With DFT-PBE, we obtain for HfTiO4 in I4_1/amd, No. 141 a volume of 10.3 Å³ per atom.
With PET-OMat-S (machine-learned potential), we obtain for Si3Ge2Sn in P3m1, No. 156 a volume of 23.8 Å³ per atom.
With EAM (force field), we obtain for CoNi4Cu in Cm, No. 8 a volume of 11.2 Å³ per atom.
Calculations on Hf4SeS3Te4 in P3m1, No. 156 with PBE+D3(BJ) yield a volume of 25.5 Å³ per atom.
With PET-OMat-S+D3(BJ) (machine-learned potential), we obtain for K4SnI6 in Pbam, No. 55 a volume of 40.1 Å³ per atom.
Calculations on K2NiF6 in Fm-3m, No. 225 with MS2 yield a volume of 14.6 Å³ per atom.
Calculations on Ge2BiSbTe5 in Cm with PET-MAD-S 1.6 (machine-learned potential) yield a volume of 32.8 Å³ per atom.
With DFT-r2SCAN, we obtain for In3PAsSb in Imm2, No. 44 a volume of 29.6 Å³ per atom.